DFT results

## 1T-SnSe2 (P-3m1, no. 164)
rev-vdW-DF2 results
magnetization M: 0.00 Bohr magnetons per atom